{"formula": "HF on the clean Ti-terminated TiN(111) surface", "case": "non-dissociative adsorption, θ = 1.08 nm⁻²", "xc": "vdW-DF2", "remark": "at best metastable, as a reacted form is lower in r2SCAN+rVV10", "shortest F-Ti bond length between adsorbate and surface [Å]": 2.27}
{"formula": "SiF4 adsorbed on bare C54-TiSi2(001)", "case": "coverage 0.64 per nm², intact", "xc": "optB88-vdW", "remark": "the thin slab distorts; the surface is metastable, as it has a lower form; a bond of the surface opens", "shortest F-Ti bond length between adsorbate and surface [Å]": 2.03}